HSE06 (relaxed in HSE06) gives O at an interstitial site in amorphous In-Zn oxide (In:Zn = 1:2 at. ratio) (at a site where it rests at charge 0 as a peroxide ion, with O bonded to Zn at 1.97 Å, In at 2.09 Å, and O bonded to Zn at 2.06 Å, Zn at 2.12 Å, Zn at 2.18 Å) (remark: a learned potential made the glass; not checked against measurements, and a related check on crystals missed; one site in one model) a (0/2−) charge transition level above the VBM of 1.65 eV. hybrid DFT (HSE06) predicts that F on O's site in cubic Y2O3 (space group Ia-3) (in its lowest form at each charge) (remark: not checked against measurements) has a (1+/1−) charge transition level above the VBM of 5.10 eV, a pressure coefficient of the (+1/-1) transition level relative to the valence band maximum of 16 meV/GPa and a pressure coefficient of the energy separation from the (+1/-1) level up to the CBM of 13 meV/GPa. hybrid DFT (HSE06) gives a substitutional C impurity at the Zr site (C_Zr) in ordered Hf0.5Zr0.5O2 (space group Cmmm) (remark: the host's gap may be too narrow) a (0/2−) charge transition level above the VBM of 4.60 eV and a (0/2−) charge transition level below the CBM of 0.72 eV. DFT (r2SCAN) predicts that substitutional N at the O site in a-InGaZnO with In:Ga:Zn = 2:1:2 (O site, d(Ga–O) = 1.78, 1.91 Å and d(In–O) = 2.15 Å in the defect-free cell) (remark: a learned potential made the glass; not checked against measurements, and a related check on crystals missed; one site in one model) has a (1+/1−) charge transition level above the VBM of 0.99 eV. DD-RSH-CAM gives a substitutional Br impurity at the N site (Br_N) in β-Si3N4 (substitutional on Wyckoff letter c (multiplicity 2), silicon coordination number 3, mean neighbour distance 1.73 Å) a (2+/1+) charge transition level above the VBM of 3.17 eV, a (2+/1+) charge transition level below the CBM of 3.71 eV, a (1+/0) charge transition level above the VBM of 3.78 eV and a (1+/0) charge transition level below the CBM of 3.10 eV. r2SCAN with HSE06 band edges + a polaron self-interaction correction gives a substitutional In impurity at the Ge site (In_Ge) in rutile GeO2 (remark: the host's gap may be too narrow; this method missed its lab check) a (0/1−) charge transition level above the VBM of 0.67 eV and a (0/1−) charge transition level below the CBM of 3.09 eV. hybrid DFT (HSE06) gives Br_S defect in a free-standing 1T-ZrS2 monolayer (remark: a shallow level, mostly set by the cell's size; depends on the cell's size; such values missed their lab check) a (1+/0) charge transition level above the VBM of 1.80 eV, a (1+/0) charge transition level below the CBM of 0.25 eV and a (+1/0) transition level referenced to vacuum of -5.30 eV. r2SCAN+rVV10 gives C on P's site in free-standing monolayer phosphorene (remark: such values missed their lab check) a (0/1−) charge transition level above the VBM of 0.76 eV, a (0/1−) charge transition level below the CBM of 0.27 eV and a (0/-1) transition level referenced to vacuum of -4.43 eV. hybrid DFT (HSE06) predicts that the C_Se defect in freestanding single-layer 2H-WSe2 at +4% biaxial strain (remark: such values missed their lab check) has a (0/1−) charge transition level above the VBM of 1.37 eV, a (0/1−) charge transition level below the CBM of 0.11 eV and a (0/-1) transition level referenced to vacuum of -4.22 eV. r2SCAN with HSE06 band edges predicts that an interstitial N atom (N_i) in cubic BAs (remark: a lower state may be missing) has a (1+/0) charge transition level above the VBM of 0.64 eV, a (1+/0) charge transition level below the CBM of 1.19 eV, a (0/1−) charge transition level above the VBM of 1.00 eV and a (0/1−) charge transition level below the CBM of 0.83 eV. DFT (r2SCAN) gives the O-Ge pair (O_N–Ge_Ga) in wurtzite GaN (lowest formation energy configuration for each q) (remark: the pair may not be bound; its two charges lie on unlike sites or axes; not checked against measurements) a (2+/0) charge transition level above the VBM of 2.03 eV, a pressure coefficient of the (+2/0) transition level relative to the valence band maximum of 9 meV/GPa and a pressure coefficient of the energy separation from the (+2/0) level up to the CBM of 27 meV/GPa. HISS gives a N antisite on the Al site (N_Al) in wurtzite AlN (space group P6_3mc) (total spin moment of 0 μB in the 0 charge state and 1 μB in the -1 charge state, with a metastable structure in the 0 charge state) (remark: this method missed its lab check) a (0/1−) charge transition level above the VBM of 2.76 eV and a (0/1−) charge transition level below the CBM of 3.86 eV.